DFT results

| Formula | Case | Method | Remark | Result |
|---|---|---|---|---|
| polar orthorhombic (Pca21) HfO2 | (111) film at -2% biaxial strain | r²SCAN+rVV10 | - | effective coordination number (ECN) of Hf 6.8; average first-shell bond length of Hf 2.117 angstrom; effective coordination number (ECN) of O 3.4; average first-shell bond length of O 2.116 angstrom |
| w-aluminium nitride | $\mathrm{H_{i}}$, overall spin moment 0 μB when the defect charge is +1, 1 μB when it is 0, metastable arrangement when it is 0 | HISS + one-dimensional multiphonon theory with HSE06 coupling | one charge is never the lowest (negative U); from an extrapolated curve; near or past the s-wave limit, so it only shows fast capture; such values missed their lab check badly, and real capture can be far faster | direct multiphonon electron capture cross-section at 300 K, charge state +1 4.5e-13 cm² |